DFT results

| Formula | Space group | System | Functional | Remark | Result |
|---|---|---|---|---|---|
| bixbyite In2O3 | Ia-3, No. 206 | tin–vacancy defect pair (SnIn–VO), In site type: 6 × O at mean 2.19 Å, spin polarization 1 μB at q = +2 and 0 μB at q = +1 | DD-r²SCAN | one charge is never the lowest (negative U); the pair isn't bound at some charges; the host also self-traps holes; such barriers missed their lab check, and real ones can be far lower | classical thermal barrier for hole capture from the 1D configuration-coordinate model, starting charge state +1 0.73 eV |
| a-InGaZnO4 cooled at a rate of 3 × 10¹² K/s | - | O atom (neighbours Ga at 1.81 Å (which has 4 O), Ga at 1.89 Å (4 O), In at 2.15 Å (6 O)), defect-free quenched configuration #5, spectral broadening 1 eV, measured ZnO peak used as the energy calibration standard | LAK with a full core hole on r²SCAN geometries | not checked against measurements; a learned potential made the glass | O K-edge σ_abs at peak 1 of 4 1.06 Mb; O K-edge XANES peak height (absolute cross section, 2nd of 4 peaks) 0.98 Mb; maximum cross-section of the 3rd of 4 peaks in the O K-edge absorption spectrum 0.71 Mb; oxygen K-edge X-ray absorption cross section at peak 4 of 4 0.35 Mb |
| Hf2Si2O5N2 in non-crystalline form | - | one Ar atom, at one cell's bottleneck, in a ring of 1 Hf, 5 Si, 4 N and 2 O atoms, centred 2.06 Å from the nearest atom of the undisturbed glass, closest contact Ar to O 2.43 Å | r²SCAN on r²SCAN+rVV10 geometries | not checked against measurements; a learned potential made the glass; the energy may include a settling of the glass | Ea for diffusion (highest transition state on the easiest route through the glass vs. the most stable site) 2.73 eV |
| amorphous In-Ga-Zn oxide (In:Ga:Zn = 5:1:6) | - | Zn atom (bonded to 4 O; 3.28 Å from the defect) at an O vacancy holding one H (charge -1; as H on metal; the missing O was bonded to 4 Zn; nearest metals Zn at 1.8 Å, Zn at 1.9 Å, Zn at 2.1 Å, Zn at 2.1 Å and Ga at 3.5 Å) | HSE06 on r²SCAN geometries | such values missed their lab check; a learned potential made the glass; it may ionize in a larger cell; metals trap two of the electrons, and in HSE06 such forms are almost never as stable as charge +1 | ⁶⁷Zn quadrupolar coupling constant C_Q 21.3 MHz |
| the aqueous oxidation of the Si-Si bond of Si(OH)3-Si(OH)3 (a cluster model of silicon) by peracetic acid | - | 3 further explicit waters, etchant at 1 mol/L, multistep oxidation | LC-ωPBE-D3(BJ)/SMD//B3LYP-D4 | this method missed its lab check | Gibbs free energy of the reactant complex relative to the separated reactants at 25 °C 11.0 kJ mol⁻¹; activation free energy from the separated reactants to the first transition state (Si–O bond formation) at 25 °C 92.3 kJ mol⁻¹; ΔG(INT) vs. separated reactants (adduct, 25 °C) 75.0 kJ mol⁻¹; ΔG(25 °C) for separated reactants → TS2 (Si–Si and O–O cleavage with Si–O formation and H transfer) 97.0 kJ mol⁻¹; G(product complex) − G(separated reactants) at 25 °C -580.7 kJ mol⁻¹ |
| α-quartz SiO2 | P3221 | Hf on Si's site next to interstitial K, in its lowest form at each charge | DD-r²SCAN | depends on the cell's size; not checked against measurements | lowest eigenvalue of the elastic dipole tensor in charge state +1, with the Fermi level at the VBM (positive for lattice expansion) 3.8 eV; middle of the three eigenvalues of the elastic dipole P, charge state q = +1, Fermi level pinned at the VBM, P > 0 for expansion 10.6 eV; largest principal elastic dipole component, q = +1, Fermi level referenced to and set at the VBM (positive sign for lattice dilation) 20.0 eV |
| indium gallium oxide (amorphous, 1 In per 2 Ga) | - | O atom (neighbours Ga at 1.80 Å (which has 4 O), Ga at 1.85 Å (4 O), In at 2.39 Å (6 O)), undefected host, quenched structure no. 6 | r²SCAN ΔSCF | not checked against measurements; a learned potential made the glass | O 1s core-level binding energy shift relative to the O average in the defect-free film 0.13 eV |
| hydroxylated (0001) surface of α-Al2O3 at a bridging OH coverage of 15.3 nm⁻² | - | band of the O-H stretch of hydrogen-bonded OH bonded to two Al (one mode per cell) at the reacting site after the step Ru(dmbd)(CO)3 → Ru(dmbd)(CO)2* + CO (dmbd = 2,3-dimethylbutadiene), in-plane cell area of 1.4 nm² | rev-vdW-DF2 | not checked against measurements; the product may have lower forms | IIR per cell (E ⊥ surface) 68 km/mol |
| bare AlN(10-10) surface | - | N atom (in C9H17N2Zr; bonded to 2 C and Zr, and to Al of the surface; one of 2 alike) of reacted ZrCp(NMe2)3 (split into C9H17N2Zr (on Al and N) and C2H6N (on Al)), surface concentration Γ = 0.59 nm⁻² | PBEsol ΔSCF on r²SCAN+rVV10 geometries | its lab check passed, but had no case like this; other products may be lower | EB(N 1s) (adsorbate-free surface E_vac = 0, calibrated to one experimental line) 403.83 eV; ΔEB(N 1s) relative to the substrate line 2.48 eV |
| single Sn adatom at an A step (with a square microfacet) of Ir(111) | - | - | r²SCAN+rVV10 | - | step attachment energy at the ascending step edge, relative to the terrace (negative if bound to the step) -1.183 eV |
| reaction C6H6* → cyclo[CCHCHCHCHCH]* + H* on Si/Ti-terminated Ti5Si3(0001) | - | - | harmonic transition-state theory on rev-vdW-DF2 | this method missed its lab check on barriers; the program warned about an electronic state | decadic logarithm of the forward rate coefficient in s⁻¹ at 200 °C 4.3; decadic logarithm of the forward rate coefficient in s⁻¹ at 300 °C 5.8; decadic logarithm of the forward rate coefficient in s⁻¹ at 400 °C 6.9; common logarithm of the rate constant of the back reaction in s⁻¹ per site, at 300 °C and unit coverages -2.0; log10 of the reactive sticking coefficient at 300 °C 0.0 |
| one N2 molecule on free-standing graphene with a divacancy | - | - | HSE06-D3(BJ) on r²SCAN+rVV10 geometries | r2SCAN+rVV10 missed its lab check on the few such cases measured; bonds of the sheet break open; one such state, which may not be the lowest | chemisorbed-state energy referenced to the gas phase -5.47 eV |
| SiH3Cl adsorbed on Ni/Si-terminated NiSi(111) precovered with 6.9 Cl per nm² | - | 1.16 nm² cell | optB88-vdW//rev-vdW-DF2 | the same calculation in rev-vdW-DF2 missed its lab check on clean surfaces | E_ads (negative if bound) -0.43 eV; adsorption energy penalty vs. the clean surface (positive = weaker binding) -0.02 eV |
| Si/Ti-terminated C54-TiSi2(131) slab with O in a subsurface interstitial position | - | cell axes ordered a < b < c, 1.4 O/nm², most stable subsurface site (0–2.15 Å) | rev-vdW-DF2 | run without spin, though it may be magnetic | O z-coordinate relative to the top atoms of the clean slab (positive towards vacuum) -0.58 Å; closest oxygen–silicon contact distance 1.72 Å; closest oxygen–titanium contact distance 1.98 Å; Bader charge on O -1.42 e |
| substitutional Al on an Mo site at the coincidence interface between tetragonal MoSi2(110) and TiN(001) | - | solute coverage 1 atom per 1.06 nm², 6:12 coincidence cell, 1.7° rotation, TiN strained 2.7% and -3.8% | PBEsol | not checked against measurements; an idealized interface, with no sites tried inside the TiN; a lower, rearranged form isn't counted | E_seg at the most stable segregation site, relative to a substitutional site in bulk MoSi2 (negative if bound) -2.14 eV |
| reaction of the HF2⁻ anion with AlCl2(H2O)–OAl(OH)2(H2O) (model compound for Al2O3) that cleaves the Al–O linkage in water | - | 3 additional explicit waters, etchant concentration 1 mol/L, via initial coordination of the entering group to the metal | ωB97M-V/SMD//B3LYP-D4 | this method missed its lab check; includes the metal's uptake of water; the metal may hold too few waters; forms with a further bridge, which can be much lower, were left out | G(product complex) − G(separated reactants) at 25 °C -71.0 kJ mol⁻¹ |
| cluster of 4 cobalt atoms on hydroxylated monoclinic HfO2(-111) with 2.3 terminal OH per nm² and 2.3 bridging OH per nm² | - | most stable configuration found, no reaction with the surface | r²SCAN+rVV10 | this method missed its lab check | Eb/n relative to isolated adatoms (positive = attractive) 0.89 eV; Eb = (E_slab + n E_atom − E_cluster/slab)/n 2.99 eV; reaction energy for dissociation into adsorbed fragments of 2 and 2 atoms 1.21 eV |
| TiO2-ended tetragonal SrTiO3(001) after HCl adsorption at 5.0 per nm² on the bare surface | - | surface area of 1.21 nm² per cell | r²SCAN+rVV10 | a rebuilt layer, which a real surface needn't reach | modification-induced vacuum level shift, measured against the potential deep inside the slab 1.29 eV |
| surface-hydroxylated anatase TiO2(001) (4.7 OH_t/nm²) | - | surface O atom (bonded to H and 2 Ti; 1.1 Å below the adsorbate-free surface's top heavy atom) beside the adsorbed product of the step O-H* + TiCl4 → O-TiCl3* + HCl, surface concentration Γ = 0.78 nm⁻² | r²SCAN+rVV10 | the real surface's full reconstruction is left out; the product may have lower forms | bond length d(O-H) 0.97 Å; distance from O to its nearest bonded Ti neighbour 1.93 Å; O-Ti bond length (max) 2.21 Å |
| the aqueous half-reaction [WOF3(OH)(H2O)] + e⁻ ⇌ [WOF3(OH)(H2O)]⁻ | - | - | r²SCAN-D4/SMD//B3LYP-D4 with no outer waters and a literature proton hydration energy | the same calculation in ωB97M-V/SMD missed its lab check; the method's mean absolute error on like measurements is 0.26 V | standard electrode potential relative to the standard hydrogen electrode (SHE) -0.65 V |
| wurtzite GaN | - | silicon–hydrogen defect pair (Si_{Ga}–H_{i}), total magnetic moment 1 μB for q = +1 and 0 μB for q = 0 | HSE06 + one-dimensional multiphonon theory | one charge is never the lowest (negative U); the pair isn't bound at some charges; such values missed their lab check badly, and real capture can be far faster | electron-capture cross section of the +1 charge state at 300 K, direct multiphonon process 5.4e-14 cm²; electron-capture cross section of the +1 charge state at 150 K, direct multiphonon process 7.1e-14 cm²; electron-capture cross section of the +1 charge state at 450 K, direct multiphonon process 5.5e-14 cm²; electron capture coefficient Cn at 300 K by direct multiphonon capture, initial charge state +1 1.4e-06 cm³/s; activation energy of the electron capture cross-section near 300 K, charge state +1 0.00 eV |
| β-phase Si3N4 (0001) surface with areal densities of 6.0 NH2/nm² and 6.0 NH/nm² | - | band of the scissor of NH2 bonded to Si (2 modes per cell) at the reacting site after the step N-H* + SiPh(OMe)3 → N-SiPh(OMe)2* + MeOH, in-plane cell area of 1.5 nm² | r²SCAN+rVV10 | not checked against measurements; the product may have lower forms | IIR per cell (E ⊥ surface) 29 km/mol |
| elementary step *CH3CH2CH2 → *CH3CHCH2 + *H over Sc/Si-terminated ScSi(010) (lattice parameters ordered c < a < b) | - | - | r²SCAN+rVV10//rev-vdW-DF2 | the same calculation in rev-vdW-DF2 missed its lab check | activation energy from the adsorbed reactant 0.87 eV |
| Ag | Fm-3m, No. 225 | calcium diffusion by exchange with a vacancy, replacing silver, with a silver-site vacancy as its partner | r2SCAN | not checked against measurements | Em (3D) 0.56 eV; highest saddle-point energy for solute jumps, relative to the most stable solute–vacancy pair 0.19 eV; impurity–vacancy binding energy (positive if attractive) 0.19 eV |